DFT results

TaZrCN (P4/mmm) / PBEsol / density of states N(E) averaged over approximately EF ± 0.2 eV 0.321 states/eV per atom / ⟨vF⟩ 8.881 10⁵ m/s
SnZrTe₄, nanosheet / PW91 / density of states N(E) averaged over approximately EF ± 0.2 eV 0.327 states/eV per atom
Hf2TiCN2 (I4mm), +1% biaxial strain in the (001) plane / PBEsol / density of states N(E) averaged over approximately EF ± 0.2 eV 0.328 states/eV per atom / energy difference ΔE with respect to the unstrained lattice 4.350 meV per atom / ⟨σ∥⟩ (tension positive) 6.207 GPa
GaAgAu₄La₂ (R-3m) / LDA (VWN) / density of states N(E) averaged over approximately EF ± 0.2 eV 0.521 states/eV per atom
ZrTe₂ (P-3m1), (0001) biaxial strain, ε = +1.5% / LDA (VWN) / density of states N(E) averaged over approximately EF ± 0.2 eV 0.328 states/eV per atom / ⟨vF⟩ 4.948 10⁵ m/s
MgCuO₂, nanosheet / PBE / density of states N(E) averaged over approximately EF ± 0.2 eV 0.423 states/eV per atom
VSc₃KP₄ (P-43m), (001) biaxial strain, ε = -1.2% / LDA / density of states N(E) averaged over approximately EF ± 0.2 eV 1.115 states/eV per atom / energy difference ΔE with respect to the unstrained lattice 1.351 meV per atom / ⟨σ∥⟩ (tension positive) -0.706 GPa
Ga₃Ag₃Ca₂ (Pm), (010) biaxial strain, ε = -1.5% / vdW-DF2 / density of states N(E) averaged over approximately EF ± 0.2 eV 0.482 states/eV per atom
B2 AlIr, external pressure of 6 GPa / revTPSS / density of states N(E) averaged over approximately EF ± 0.2 eV 0.233 states/eV per atom / ⟨vF⟩ 5.005 10⁵ m/s
Al₃NiPt (P3m1), external pressure of 8 GPa / r2SCAN / density of states N(E) averaged over approximately EF ± 0.2 eV 0.185 states/eV per atom
Al₅Co₂ (C2/m), +2.4% biaxial strain parallel to (100), zero out-of-plane strain / LDA / density of states N(E) averaged over approximately EF ± 0.2 eV 0.437 states/eV per atom / energy difference ΔE with respect to the unstrained lattice 15.46 meV per atom / ⟨σ∥⟩ (tension positive) 7.406 GPa
InAlSe2Te (Cm), -0.75% uniaxial strain along [100] / LDA / density of states N(E) averaged over approximately EF ± 0.2 eV 0.161 states/eV per atom
Ir2PtNiSi4 (Pm), -1.2% uniaxial strain along [100] / LAK / density of states N(E) averaged over approximately EF ± 0.2 eV 0.204 states/eV per atom / energy difference ΔE with respect to the unstrained lattice 2.026 meV per atom / σ (uniaxial, tension positive) -3.854 GPa
A15 GaMo₃, [001] axis strained uniaxially by +1.5% / r2SCAN / density of states N(E) averaged over approximately EF ± 0.2 eV 0.431 states/eV per atom / energy difference ΔE with respect to the unstrained lattice 3.799 meV per atom / σ (uniaxial, tension positive) 5.506 GPa
SnSi₄C₃Ge₂ (I-4m2) / PBEsol / density of states N(E) averaged over approximately EF ± 0.2 eV 0.145 states/eV per atom
B2 GaCo / PBE / density of states N(E) averaged over approximately EF ± 0.2 eV 0.614 states/eV per atom / ⟨vF⟩ 2.564 10⁵ m/s